Computed values

We ran HSE on Sr2Al6O11 in Pnnm, no. 58 and found that its computed minimum direct energy gap is 5.93 eV and its computed electronic band gap Eg with SOC included is 5.93 eV. We ran HSE on K2CuCl5 in Pnma, no. 62 and found that its computed minimum direct energy gap is 1.45 eV. We ran HSE on La3AgSiS7 in P6_3, no. 173 and found that its computed minimum direct energy gap is 2.93 eV and its computed electronic band gap Eg with SOC included is 2.77 eV. We ran HSE on Ag2In2SeS3 in C2, no. 5 and found that its computed minimum direct energy gap is 1.34 eV and its computed electronic band gap Eg with SOC included is 1.33 eV.